{"formula": "Sr2Ag", "sg": "I4/mmm", "xc": "r²SCAN", "ΔEf [eV/atom]": -0.16}
{"formula": "ordered Mg0.2Hg0.8Se0.2Te0.8", "sg": "Imm2", "xc": "r²SCAN+rVV10", "ΔEf [eV/atom]": -0.37}
{"formula": "ordered Rb0.5K0.5Br", "sg": "Fm-3m", "xc": "PBEsol", "ΔEf [eV/atom]": -1.82}
{"formula": "ordered AlAs0.4Sb0.6", "sg": "R3m", "xc": "r²SCAN-L", "ΔEf [eV/atom]": -0.37}
{"formula": "AlLa2LuO6", "sg": "R-3", "xc": "PBEsol", "ΔEf [eV/atom]": -3.42}
{"formula": "CuInRu", "sg": "P4/nmm", "xc": "LAK", "remark": "doubtful: it includes the strain energy of another functional's geometry", "ΔEf [eV/atom]": 0.08}
{"formula": "Zn5S2Se2Te", "sg": "R3m", "xc": "MACE-MPA-0 (machine-learned potential)", "ΔEf [eV/atom]": -0.68}
{"formula": "ordered Ga2P0.5Sb0.5Bi", "sg": "R3m", "xc": "PBEsol", "ΔEf [eV/atom]": -0.03}
{"formula": "Cu3In2Ni", "sg": "P-3m1", "xc": "mBEEF", "ΔEf [eV/atom]": -0.02}
{"formula": "Ag2GeS4Zn", "sg": "I-42m", "measured": "Ag2GeS4Zn (phase not stated): formation enthalpy = -449.2 kJ/mol, or -0.582 eV/atom (298.15 K, from equilibrium with GeS, GeS2 and ZnS, extrapolated from about 500 K, EMF of galvanic cells)", "xc": "rev-vdW-DF2", "ΔEf [eV/atom]": -0.44}
{"formula": "Y2CS", "sg": "R3m", "xc": "r²SCAN", "ΔEf [eV/atom]": -1.51}
{"formula": "ordered Hf0.5Ti1.5SiC3", "sg": "P3m1", "xc": "optB88-vdW", "ΔEf [eV/atom]": -0.24}
{"formula": "SSe3TiW", "sg": "P3m1", "xc": "r²SCAN+rVV10", "ΔEf [eV/atom]": -0.88}
{"formula": "ordered Mg0.75Cd0.25At2", "sg": "I-42m", "xc": "LDA", "ΔEf [eV/atom]": -0.84}
{"formula": "CsRbSe", "sg": "P4/nmm", "xc": "PBEsol", "ΔEf [eV/atom]": -1.05}
{"formula": "Sn5CdS6", "sg": "C2/m", "xc": "SCAN+rVV10", "remark": "doubtful: it includes the strain energy of another functional's geometry", "ΔEf [eV/atom]": -0.47}